Task: estimate the transition-state theory on rev-vdW-DF2//r2SCAN+rVV10 result for the reaction [C11H19O2]* + Hf(NMe2)4 → NMe2* + [C11H19O2]Hf(NMe2)3* (Hf(NMe2)4 = tetrakis(dimethylamido)hafnium) at a full inhibitor layer of 2,2,6,6-tetramethyl-3,5-heptanedione (enol) (bound by Hthd + OH* → C11H19O2* + H2O; 1.4 per nm²), less one molecule per cell, on a-SiO$_2$ slab with 4.1 surface OH per nm² (10 Pa gas pressure, 1.45 nm² cell) (remark: not checked against measurements; from a constrained structure, not a true saddle; one patch of a glass that a learned potential made; the product can fall back, so it assumes a further step that takes 1 s; the slab has a lower form; with estimated vibrations).
Answer: base-10 logarithm of the per-site net rate in s⁻¹ at 150 °C, assuming no competing reactions -32.7, base-10 logarithm of the per-site net rate in s⁻¹ at 250 °C, assuming no competing reactions -30.0 and base-10 logarithm of the per-site net rate in s⁻¹ at 350 °C, assuming no competing reactions -28.1

Q: What does PBEsol ΔSCF on r2SCAN geometries give for a Ru atom (bonded to 9 Ru at 2.55 to 2.75 Å; in the electrode's outer plane) in a stack of Ru(0001)/amorphous SiO$_2$/Ru(0001) with an excess of 1.1 O atoms nm⁻² (remark: atoms' shifts narrowly missed their lab check; one small model of the interface)?
A: The offset of the solid's Fermi-referenced Ru 3d binding energy from the vacuum-referenced Ru 3d ionization energy of gaseous RuO$_4$ is -15.01 eV, the E$_B$(Ru 3d) − mean E$_B$(Ru 3d, electrode interior) is -0.42 eV, the initial-state contribution to the Ru 3d core-level shift relative to the mean line inside the electrode is -0.27 eV and the screening part of the Ru 3d XPS chemical shift, measured from the mean peak position inside the electrode is -0.15 eV.